Calculations on tetragonal Mg2TeF2 (I4/mmm, No. 139) with PET-MAD-S 1.6 (machine-learned potential) yield a ΔH_f of -2.44 eV/atom.

Calculations on tetragonal HfZrZnGa (I-4m2, No. 119) with LDA yield a ΔH_f of -0.41 eV/atom.

Calculations on La2CdSi2 (Immm) with MS0 (remark: doubtful: it includes the strain energy of another functional's geometry) yield a ΔH_f of -0.49 eV/atom.

With PET-MAD-S 1.6 (machine-learned potential), we obtain for Zr6PdIn (Pm-3) a ΔH_f of -0.28 eV/atom.